Simulation summary

chalcopyrite copper iron sulfide was studied in r2SCAN, where its magnetic moment equals 0.00 μB per atom. Within PBEsol, with the gap widened to HSE06's, cinnabar-type HgSe [P3221] is found to have an electronic permittivity with the gap widened to HSE06's of 10.0 and a static permittivity with the gap widened to HSE06's of 28.0.